| Compound | Theory | Remark | E$_{a}$ relative to separately adsorbed reactants [eV] |
|---|---|---|---|
| elementary step RuH$_{2}$(PF$_{3}$)$_{4}$* + H* → RuH(PF$_{3}$)$_{4}$* + H$_{2}$* on Ru(0001) | RPBE//rev-vdW-DF2 | an adsorbed state has a lower form, perhaps behind a barrier; only an estimate, as no saddle converged | 0.59 |